Calculated properties

Hf2V2FeRuNi2 (Pmm2) (superlattice with a 1 + 1 repeat) was studied in r2SCAN, where its theoretical band-gap energy equals 0.00 eV.